Calculated properties

Task: estimate the HSE06 + Boltzmann transport with a constant mean free path result for Cu4Al (P2_13, cubic) (relaxed using the r2SCAN functional) (remark: not checked against measurements).
Answer: transverse orbital magnetoresistance Δρ/ρ at Bλ = 100 T nm (averaged over three axes) 2.3 %, transverse orbital magnetoresistance Δρ/ρ at Bλ = 1000 T nm (averaged over three axes) 49 %, ordinary (orbital) longitudinal magnetoresistance averaged over three axes at a field–mean-free-path product of 100 T nm 0.93 % and ordinary (orbital) longitudinal magnetoresistance averaged over three axes at a field–mean-free-path product of 1000 T nm 16 %